LAK on r²SCAN+rVV10 geometries run on hexagonal 2H-MoSe2 (P63/mmc) with Se sites 2.08% occupied by Sb (6.7×10²⁰ dopants/cm³), layered bulk, periodic dopants (q = 0), undoped r2SCAN+rVV10 cell, w/o SOC (remark: not checked against measurements) finished: ΔE_VBM (doped minus undoped, host cores aligned) = 0.076 eV, remaining spectral weight at the top of the valence band = 95 %, fraction of the valence band edge state on antimony = 3.6 %, doping-induced conduction band edge shift (aligned at the host cores) = 0.020 eV, spectral weight retained by the conduction band edge = 98 %, projection of the CBM state onto Sb = 0.4 %
r2SCAN run on Si (Fd-3m) with S on 1.56% of the Si sites (7.7×10²⁰ cm⁻³), periodic array of neutral dopants, at the undoped r2SCAN lattice, no spin-orbit coupling (remark: not checked against measurements; its carriers are neither clearly free nor bound) finished: ΔE_VBM (doped minus undoped, host cores aligned) = -0.096 eV, remaining spectral weight at the top of the valence band = 96 %, fraction of the valence band edge state on sulfur = 1.6 %
TASK on r²SCAN geometries run on cubic SrTiO3 (Pm-3m) with Sn on 6.25% of the Ti sites (1.0×10²¹ cm⁻³), periodic array of neutral dopants, at the undoped r2SCAN lattice, no spin-orbit coupling (remark: not checked against measurements; forms that distort the whole host were lower) finished: ΔE_VBM (doped minus undoped, host cores aligned) = -0.021 eV, remaining spectral weight at the top of the valence band = 100 %, fraction of the valence band edge state on tin = 0.0 %, doping-induced conduction band edge shift (aligned at the host cores) = 0.054 eV, spectral weight retained by the conduction band edge = 72 %, projection of the CBM state onto Sn = 0.0 %
HSE06 on r²SCAN geometries run on α-Ga2O3 (R-3c) with F/(F+O) = 2.08% (1.3×10²¹ cm⁻³), periodic charge-neutral doping, pristine r2SCAN lattice constants, SOC not included (remark: not checked against measurements) finished: ΔE_VBM (doped minus undoped, host cores aligned) = -0.044 eV, remaining spectral weight at the top of the valence band = 95 %, fraction of the valence band edge state on fluorine = 0.1 %, doping-induced conduction band edge shift (aligned at the host cores) = -0.224 eV, spectral weight retained by the conduction band edge = 99 %, projection of the CBM state onto F = 0.5 %
HSE06 on r²SCAN geometries run on In2O3 (Ia-3) with As on 3.12% of the In sites (9.5×10²⁰ cm⁻³), periodic array of neutral dopants, site beside 6 O, at the undoped r2SCAN lattice, site symmetry 1, no spin-orbit coupling (remark: not checked against measurements; another form is close in energy, and other methods may prefer it) finished: ΔE_VBM (doped minus undoped, host cores aligned) = -0.002 eV, remaining spectral weight at the top of the valence band = 91 %, fraction of the valence band edge state on arsenic = 0.1 %
TASK on r²SCAN geometries run on F-43m InP containing 3.1×10²⁰ cm⁻³ of Y_In defects (1.56% of In sites), regular array of uncharged dopant atoms, r2SCAN+rVV10-optimized cell of the undoped host, spin-orbit effects omitted (remark: not checked against measurements) finished: ΔE_VBM (doped minus undoped, host cores aligned) = -0.028 eV, remaining spectral weight at the top of the valence band = 98 %, fraction of the valence band edge state on yttrium = 0.8 %, doping-induced conduction band edge shift (aligned at the host cores) = 0.025 eV, spectral weight retained by the conduction band edge = 97 %, projection of the CBM state onto Y = 0.1 %
HSE06 on r²SCAN geometries run on substitutionally Cl-doped w-CdS (P6_3mc), Cl on 6.25% of the S sites, 1.2×10²¹ cm⁻³, regular array of uncharged dopant atoms, r2SCAN+rVV10-optimized cell of the undoped host, spin-orbit effects omitted (remark: not checked against measurements) finished: ΔE_VBM (doped minus undoped, host cores aligned) = -0.054 eV, remaining spectral weight at the top of the valence band = 86 %, fraction of the valence band edge state on chlorine = 0.3 %, doping-induced conduction band edge shift (aligned at the host cores) = -0.257 eV, spectral weight retained by the conduction band edge = 98 %, projection of the CBM state onto Cl = 2.4 %
TASK on r²SCAN geometries run on SiGe (F-43m) with Zn on 3.12% of the Ge sites (7.3×10²⁰ cm⁻³), ordered alloy, periodic array of neutral dopants, at the undoped r2SCAN lattice, no spin-orbit coupling (remark: not checked against measurements) finished: ΔE_VBM (doped minus undoped, host cores aligned) = 0.278 eV, remaining spectral weight at the top of the valence band = 86 %, fraction of the valence band edge state on zinc = 6.9 %, doping-induced conduction band edge shift (aligned at the host cores) = 0.093 eV, spectral weight retained by the conduction band edge = 98 %, projection of the CBM state onto Zn = 0.8 %
r2SCAN run on bulk GaP (F-43m) in which Ge substitutes for 6.25% of the P (N_Ge = 1.5×10²¹ cm⁻³), periodic charge-neutral doping, pristine r2SCAN lattice constants, SOC not included (remark: not checked against measurements) finished: ΔE_VBM (doped minus undoped, host cores aligned) = 0.313 eV, remaining spectral weight at the top of the valence band = 85 %, fraction of the valence band edge state on germanium = 12 %, doping-induced conduction band edge shift (aligned at the host cores) = 0.092 eV, spectral weight retained by the conduction band edge = 98 %, projection of the CBM state onto Ge = 1.4 %
TASK on r²SCAN geometries run on bulk ZnTe (F-43m) in which Cl substitutes for 6.25% of the Te (N_Cl = 1.1×10²¹ cm⁻³), regular array of uncharged dopant atoms, r2SCAN+rVV10-optimized cell of the undoped host, spin-orbit effects omitted (remark: not checked against measurements) finished: ΔE_VBM (doped minus undoped, host cores aligned) = -0.144 eV, remaining spectral weight at the top of the valence band = 91 %, fraction of the valence band edge state on chlorine = 0.8 %, doping-induced conduction band edge shift (aligned at the host cores) = -0.402 eV, spectral weight retained by the conduction band edge = 83 %, projection of the CBM state onto Cl = 4.1 %
r2SCAN run on F-43m InSb containing 9.0×10²⁰ cm⁻³ of Se_Sb defects (6.25% of Sb sites), regular array of uncharged dopant atoms, r2SCAN+rVV10-optimized cell of the undoped host, spin-orbit effects omitted (remark: not checked against measurements; the doped cell's gap is inverted) finished: ΔE_VBM (doped minus undoped, host cores aligned) = -0.129 eV, remaining spectral weight at the top of the valence band = 94 %, fraction of the valence band edge state on selenium = 2.1 %, doping-induced conduction band edge shift (aligned at the host cores) = -0.285 eV, spectral weight retained by the conduction band edge = 92 %, projection of the CBM state onto Se = 2.5 %
r2SCAN run on Zn2SnO4 (P4122) doped with 3.1×10^21 cm^-3 Ge on Sn sites (25% substitution), periodic charge-neutral doping, pristine r2SCAN lattice constants, SOC not included (remark: not checked against measurements) finished: ΔE_VBM (doped minus undoped, host cores aligned) = 0.031 eV, remaining spectral weight at the top of the valence band = 98 %, fraction of the valence band edge state on germanium = 0.1 %, doping-induced conduction band edge shift (aligned at the host cores) = -0.023 eV, spectral weight retained by the conduction band edge = 99 %, projection of the CBM state onto Ge = 6.3 %